| Formula | System | Method | Remark | Result |
|---|---|---|---|---|
| indium zinc oxide (amorphous, 2 In per 1 Zn) | O atom (bonded to 1 In and 2 Zn; 1.96 Å from the defect) at interstitial H (charge -1; as a hydroxyl; nearest metals Zn at 2.5 Å, In at 2.5 Å, Zn at 2.5 Å, In at 2.9 Å and Zn at 3.1 Å) | HSE06 on r2SCAN geometries | such values missed their lab check; a learned potential made the glass; it may ionize in a larger cell; metals trap two of the electrons, and in HSE06 such forms are almost never as stable as charge +1 | ¹⁷O C_Q 4.46 MHz |
| gallium zinc oxide (amorphous, 2 Ga per 1 Zn) | O atom (bonded to 2 Ga and 1 Zn at 1.79 to 1.97 Å), quenched structure 7, no defects | HSE06 on r2SCAN geometries | such values missed their lab check; a learned potential made the glass; the sign means little, as η is near 1 | ¹⁷O C_Q 5.36 MHz |
| amorphous In-Ga-Zn oxide (In:Ga:Zn = 1:2:1) | O atom (bonded to 1 In and 2 Ga; 2.86 Å from the defect) at interstitial H (charge -1; as H on metal; nearest metals Ga at 1.6 Å, Zn at 2.6 Å, Ga at 2.8 Å, Zn at 2.9 Å and In at 3.0 Å) | LAK on r2SCAN geometries | such values missed their lab check; a learned potential made the glass; usually not the lowest form at this charge; includes a lasting rearrangement of the glass | ¹⁷O C_Q 5.17 MHz |
| amorphous In-Ga-Zn oxide (In:Ga:Zn = 3:2:1) | O atom (bonded to 2 In, 1 Ga and 1 Zn; to 1 In, 1 Ga and 1 Zn without the defect; 3.86 Å from the defect) at an O vacancy (charge +2; the missing O was bonded to 1 In, 1 Ga and 1 Zn; nearest metals In at 2.2 Å, Ga at 2.5 Å, Zn at 2.7 Å, Zn at 2.7 Å and In at 3.5 Å) | r²SCAN | such values missed their lab check; a learned potential made the glass | ¹⁷O C_Q -3.80 MHz; η (EFG) 0.55 |